LAK on r²SCAN geometries run on a-InGaZnO₄ (low density, 5.24 g/cc), O atom (bonded to 2 In and 2 Ga at 1.86 to 2.33 Å), defect-free, melt-quenched sample 1 (remark: such values missed their lab check; a learned potential made the glass) finished: quadrupole coupling C_Q of ¹⁷O = -3.78 MHz